Crystal, Space group, Method, Result
LaDyO2Cl2, No. 51, r2SCAN+rVV10, depth of the self-trapped hole's level 2.25 eV; hole self-trapping energy 0.70 eV; hole hopping barrier 0.28 eV
ordered Ge0.75Si0.25O2, No. 113, r2SCAN meta-GGA, depth of the self-trapped hole's level 0.66 eV; hole self-trapping energy 0.09 eV
Li3Zn2Be2Al3S10, No. 33, r2SCAN meta-GGA, depth of the self-trapped hole's level 1.12 eV; hole self-trapping energy 0.22 eV
Na23AuSi12O36, P1, r2SCAN meta-GGA, depth of the self-trapped hole's level 2.28 eV; hole self-trapping energy 1.05 eV
ordered PbZr0.75Ti0.25O3, No. 107, r2SCAN meta-GGA, depth of the self-trapped hole's level 1.27 eV; hole self-trapping energy 0.45 eV
alpha-Ga2O3, R-3c, r2SCAN meta-GGA, depth of the self-trapped hole's level 1.80 eV; hole self-trapping energy 0.56 eV
Ba8O(O2)7, No. 12, r2SCAN meta-GGA, depth of the self-trapped hole's level 2.12 eV; hole self-trapping energy 0.87 eV; depth of the level of a hole self-trapped on O 2.12 eV
NaTeOF5, No. 2, r2SCAN+rVV10, depth of the self-trapped hole's level 2.89 eV; hole self-trapping energy 1.29 eV